Simulation summary

According to DFT-PBEsol, a substitutional Ge impurity at the Si site in orthorhombic TiNiSi (1 in 8) has a D(E) averaged from about 0.4 eV below to about 0.4 eV above E_F of 0.531 states/eV per atom.

At the DFT-r2SCAN level, neutral antisite As on the Ga sublattice in In2GaAs2Sb (P3m1, no. 156) (24-atom cell) (remark: doubtful) shows a D(E) averaged from about 0.4 eV below to about 0.4 eV above E_F of 0.085 states/eV per atom.

According to PBE+D4, a 2D slab of Sb2Te3 has an electron affinity χ of 4.35 eV.

According to DFT-r2SCAN, CsRbCl2 (P-3m1) (remark: doubtful: it includes the strain energy of another functional's geometry) has a ΔE_f of -2.19 eV/atom.